Simulation summary

Calculations on a regular C-C bond with added 2 F near the interface of SiO2 on the polar faces of 4H-SiC (model 4) (1.1 Å from the SiO2/4H-SiC(0001) Si-face interface (interface 1), on the 4H-SiC side) with TASK (remark: one site in one model; one charge is only metastable; the passivant doesn't stay bonded at the defect; the defect moves or rebonds away from this site; the same calculation in HSE06 missed its lab check) yield a thermodynamic transition level ε(+2/+1) relative to the 4H-SiC valence band maximum of -0.60 eV.